Calculated properties

Formula & Symmetry & Case & Theory & Remark & Result \\
\hline
(001)-oriented tetragonal Rb2KScF6 surface & - & outermost layer KScF4, subsurface F, from the bulk band edges & HSE06 hybrid DFT & - & CBM depth below vacuum -0.29 eV \\
ordered Sn0.5Ge0.5O2 & #65 & vacancy on the O sublattice, crystallographic site 4i, (x, y, z) = (0, 0.32, 0) & r2SCAN with HSE06 band edges & - & number of unpaired electrons in the +2 charge state 0.00; number of unpaired electrons in the +1 charge state 1; number of unpaired electrons in the 0 charge state 0.00 \\
β-Si3N4 & - & C dopant on a Si site & PBE0 & - & (1+/0) level relative to the valence band maximum 0.82 eV; (0/2-) level relative to the valence band maximum 4.64 eV \\
stibioclaudetite (SbAsO3) & #14 & interstitial O, growth conditions giving the lowest defect formation energy & r2SCAN+rVV10 with HSE06 band edges & - & defect formation energy with EF halfway between the VBM and CBM 0.99 eV \\
zinc-blende GaP & - & complex of H in an interstitial position and a Mg dopant on a Ga site & r2SCAN meta-GGA & - & pair binding energy (Mg_Ga′ + H_i• → (Mg_Ga–H_i)×, positive means attraction) 0.73 eV; pair binding energy (Mg_Ga′ + H_i′ → (Mg_Ga–H_i)′′, positive means attraction) -0.18 eV \\
Ba2Nb6O15(TeO3)2 & C2/m & (001) surface, ending in half a plane of O over Ba & r2SCAN meta-GGA & - & vertical relaxation of surface oxygen (negative towards the centre of the slab) -0.14 Å \\
wurtzite ZnO & - & complex of a vacancy on the O sublattice and an Ag dopant on a Zn site & HSE06 hybrid DFT & shallow levels aren't counted & highest charge state in which the defect is stable 2 e; lowest charge at which the defect is stable -1 e \\
IrSbAs & P21/c & Ge on As's site, in the growth that favours it most & r2SCAN with HSE06 band edges & - & defect formation energy with EF halfway between the VBM and CBM -0.10 eV \\
α-quartz GeO2 & - & C_i diffusion, q=+4 & r2SCAN meta-GGA & r2SCAN's barrier changed by +0.40 eV from the smaller supercell to the larger, so it may not be converged in the cell's size; In r2SCAN a form with the displaced host atom further from the guest, or the host further rearranged, lies up to 0.3 eV below the lowest compact form; this method missed its lab check & barrier to long-range migration in 3D 1.51 eV \\
diamond cubic Si & #227 & complex of Cl in an interstitial position and S at a substitutional site & r2SCAN meta-GGA & the host may rearrange around S_Si–Cl_i(-1); at or just beyond a band edge in HSE06 & (0/1-) level relative to the valence band maximum 0.89 eV \\
Ba3P6O6N8 & P-3 & Sm on Ba's site, site 1a at 0 0 0 & HSE06 hybrid DFT & 4f levels left out & (1+/1-) level relative to the valence band maximum 3.45 eV; (1+/1-) level's depth below the conduction band minimum 2.57 eV; (1-/3-) level relative to the valence band maximum 3.95 eV; (1-/3-) level's depth below the conduction band minimum 2.08 eV \\
La2Ag2O2TeSe & #99 & F dopant on an O site & HSE06 hybrid DFT & - & (1+/0) level relative to the valence band maximum 2.04 eV; (1+/0) level's depth below the conduction band minimum 0.01 eV \\
cubic ZnSe & - & Ta dopant on a Zn site & HSE06 hybrid DFT & further charges may be stable & (3+/2+) level relative to the valence band maximum 0.47 eV; (3+/2+) level's depth below the conduction band minimum 1.94 eV; (2+/1+) level relative to the valence band maximum 0.88 eV; (2+/1+) level's depth below the conduction band minimum 1.53 eV \\
(101)-oriented beta-BaB4O7 surface & - & outermost layer B2O3, subsurface BaO2, from the bulk band edges & HSE06 hybrid DFT & - & CBM depth below vacuum -1.19 eV \\
(01-1)-oriented CaFe2(P2O7)2 surface & #2 & outermost layer O, subsurface O and O and, on the other side, outermost layer 2 O, subsurface O & r2SCAN+U & - & average surface energy 0.81 J/m²; E − E_VBM of occupied surface states 0.28 eV; energy of the lowest unoccupied surface state below the CBM 0.24 eV; average isotropic surface stress (positive = tensile) 1.3 N/m \\
ordered BeGeAs1.5P0.5 & #5 & O dopant on a P site, growth conditions giving the lowest defect formation energy & r2SCAN with HSE06 band edges & - & defect formation energy at the valence band maximum (q = +1) 3.64 eV; defect formation energy at the valence band maximum (q = 0) 3.68 eV; defect formation energy at the valence band maximum (q = -1) 4.33 eV; defect formation energy at the valence band maximum (q = -2) 5.42 eV; defect formation energy at the valence band maximum (q = -3) 6.91 eV \\